Calculated properties

When the (10-10) surface of Y2Pt3Cu (space group P63/mmc) (14.1 Å film) is calculated with HISS (remark: doubtful: it includes the strain energy of another functional's geometry), the surface energy is 1.73 J/m². When the Mo_Cd defect in stannite-type Cu2CdSnTe4 (1 in 4) is calculated with r2SCAN+rVV10 (remark: doubtful: the moment doesn't fit the electron count, so bands are partly filled on this k-mesh), the net spin moment of the cell is 1.625 μB and the largest spin moment on one atom is 1.104 μB. We ran hybrid DFT (HSE06) on a (001)-oriented surface of SrPdSi (space group P213, #198) (9.7 Å film) and found that its work function is 3.23 eV. When Sc6BiSb2Se3 (space group C2/m, #12) is calculated with r2SCAN+D3(BJ)+SOC, the volume is 22.6 Å³ per atom. We ran DFT (PBEsol) on Ba3STeSe (space group P2/m, #10) and found that its formation energy is -1.95 eV per atom. We ran MACE-MPA-0 (machine-learned potential) on the Li_Ga defect (next to 8 Ga and 1 Ge) in Ga8Ge (space group C2/m, #12) (1 in 24) (remark: doubtful) and found that its substitution energy is -0.50 eV. When the neutral V_Zr defect in Zr2NiAl8 (space group P4/mmm, #123) (33-atom cell, from the pure elements) is calculated with TM (remark: doubtful: it includes the strain energy of another functional's geometry), the formation energy is 2.33 eV. When the Sr_Rb defect (12-fold site) in Rb3CrH6 (space group Fm-3m, #225) (1 in 12) is calculated with r2SCAN+rVV10, the computed widest gap near the Fermi level is 2.540 eV and the computed gap between filled and empty levels is 0.000 eV.